DFT results

Within RPBE, a single sodium atom on the (100) face of nickel is found to have a nearest-neighbour distance to Ni at the saddle point for the most facile hop of 2.81 angstrom, an adatom height at the transition state of the easiest hop, relative to the clean surface's outermost atom of 2.46 angstrom, a Bader charge in the transition state (TS) of the easiest hop of 0.80 e and an adatom spin moment magnitude (Hirshfeld) at the lowest-barrier hopping saddle point of 0.05 Bohr magnetons.